## RuAl (space group Pm-3m), randomly placed W atoms on Al sites, 2.8 per 100 lattice sites, or 6% of the Al sites, atoms at rest, averaged over directions
PBEsol + Kubo-Greenwood results
remark: not checked against measurements
residual resistivity ρ$_{0}$: 13.4 micro-ohm cm
specific residual resistivity of the defects ρ$_{0}$/c: 4.7 μΩ cm per % of sites

## cubic diamond (C), monovacancy neighboring a substitutional O impurity (V$_{C}$–O$_{C}$), charge 0, spin 1, about C3v symmetry, nucleus: C with 3 C at 1.49 to 1.50 Å, with the most spin, mean of 3 alike
r2SCAN on HSE06 geometries results
∫(ρ↑ − ρ↓) dV over the atom's Voronoi cell: 0.522 electrons